- L10 NiFe, +3.6% [001]/[100] shear strain: HSE06 density of states within about 0.2 eV of the Fermi level 0.273 states/eV per atom, spin polarisation near the Fermi level -21.91 %, largest spin moment on one atom 3.426 μB, energy relative to the unstrained cell 3.964 meV/atom, shear stress 3.071 GPa [observed: unstrained Fe0.5Ni0.5 (alloy, Fm-3m): ordered moment 2.54 μB (single crystal, for Fe, 300 K, disordered, neutron scattering)]
- Sn₄CGe₃ (P3m1, No. 156): PBEsol density of states within about 0.2 eV of the Fermi level 0.266 states/eV per atom
- Cu2As (P4/nmm): HSE06 density of states within about 0.2 eV of the Fermi level 0.279 states/eV per atom
- Ba2CuPtGe6 (Amm2): LDA density of states within about 0.2 eV of the Fermi level 0.312 states/eV per atom
- Zr₂RuN₃ (P-3m1, No. 164): r2SCAN density of states within about 0.2 eV of the Fermi level 0.351 states/eV per atom, Drude plasma energy (mean over directions) 4.784 eV, Drude plasma energy (in the basal plane) 4.610 eV, Drude plasma energy (along c) 5.114 eV, resistivity times mean free path, ρλ (mean over directions) 12.26 10⁻¹⁶ Ω m², resistivity times mean free path, ρλ (in the basal plane) 13.32 10⁻¹⁶ Ω m²
- Ti3W3Si4 (Amm2): SCAN density of states within about 0.2 eV of the Fermi level 0.594 states/eV per atom
- Sn₃CSi₂ (Imm2, No. 44): r²SCAN+rVV10 density of states within about 0.2 eV of the Fermi level 0.242 states/eV per atom
- HfPtS₂ (R-3m, No. 166): SOGGA density of states within about 0.2 eV of the Fermi level 0.624 states/eV per atom, mean Fermi velocity 4.238 10⁵ m/s
- AlB3P2Bi2 (Cmm2): HSE06 density of states within about 0.2 eV of the Fermi level 0.248 states/eV per atom
- Nb2Ru (P-3m1): r²SCAN-L density of states within about 0.2 eV of the Fermi level 0.471 states/eV per atom
- LaMgPtGe2 (I-4m2): r2SCAN density of states within about 0.2 eV of the Fermi level 0.255 states/eV per atom, Drude plasma energy (mean over directions) 3.900 eV, Drude plasma energy (in the basal plane) 4.046 eV, Drude plasma energy (along c) 3.588 eV, resistivity times mean free path, ρλ (mean over directions) 22.56 10⁻¹⁶ Ω m², resistivity times mean free path, ρλ (in the basal plane) 22.30 10⁻¹⁶ Ω m²
- TiMoRu₆ (P4/mmm, No. 123): r2SCAN density of states within about 0.2 eV of the Fermi level 1.115 states/eV per atom
- LuSi (Cmcm): HSE12s+SOC density of states within about 0.2 eV of the Fermi level 0.384 states/eV per atom, mean Fermi velocity 5.917 10⁵ m/s
- TaAl (P2₁3, No. 198): LDA density of states within about 0.2 eV of the Fermi level 0.832 states/eV per atom
- VWS₂Te₂ (P3m1, No. 156), keeping the NbWS₂Te₂ lattice: rVV10 density of states within about 0.2 eV of the Fermi level 0.395 states/eV per atom, spin polarisation near the Fermi level -63.19 %, largest spin moment on one atom 0.724 μB
- Sr3ZnAl3Si2 (P-62m): PBEsol+D3(BJ) (remark: doubtful) density of states within about 0.2 eV of the Fermi level 0.418 states/eV per atom